First-principles data

Crystal, System, Theory, Remark, Isotropic ¹⁷⁷Hf hyperfine coupling a [MHz], Axial ¹⁷⁷Hf hyperfine coupling b (A∥ = a + 2b) [MHz]
ferroelectric orthorhombic HfO₂, "(Zr_{Hf}–Oᵢ) defect complex, charge -1, spin 1/2, about C1 symmetry, nucleus: Hf with 8 O at 2.06 to 2.48 Å, 2.1 Å from the atom with the most spin", HSE06, this charge is never the stable one; the electron may be partly the host's own; the isotropic part lacks core polarization, -25.3, 0.90